In4BP5 in Cm, -1% biaxial strain in the (001) plane | GFN1-xTB (tight binding) | energy relative to the unstrained cell 1.530 meV/atom | mean in-plane stress, positive in tension -1.061 GPa
zinc indium selenide in Aem2, -2.4% biaxial strain in the (001) plane | PET-MAD-S 1.6 (machine-learned potential) | energy relative to the unstrained cell 5.500 meV/atom | mean in-plane stress, positive in tension -1.386 GPa
tetragonal barium metatitanate in P4mm, +1.5% biaxial strain in the (100) plane | GGA-PBE | energy relative to the unstrained cell 3.526 meV/atom | mean in-plane stress, positive in tension 2.727 GPa
Fe₃CoPdNi in Amm2, +1.5% uniaxial strain along [001], other dimensions held | MACE-MPA-0 (machine-learned potential) | energy relative to the unstrained cell 1.494 meV/atom | uniaxial stress, positive in tension 2.558 GPa
ordered TiS₀.₅Se₁.₅, 2D sheet, +0.75% uniaxial strain in its plane, at right angles to a shortest lattice vector | LDA | energy relative to the unstrained cell 0.174 meV/atom | uniaxial stress, positive in tension 0.514 N/m
InSbTe3, sheet, +2% uniaxial strain along a shortest lattice vector | PBE+D3 | energy relative to the unstrained cell 1.145 meV/atom | uniaxial stress, positive in tension 0.739 N/m
In3GaSe4 in P3m1, -1% uniaxial strain along [11-20] | SevenNet-l3i5+D3(BJ) (machine-learned potential) | energy relative to the unstrained cell 0.395 meV/atom | uniaxial stress, positive in tension -0.453 GPa
In3GaP4 in Cm, -1.5% biaxial strain in the (001) plane | PET-OMat-S (machine-learned potential) | energy relative to the unstrained cell 4.085 meV/atom | mean in-plane stress, positive in tension -1.776 GPa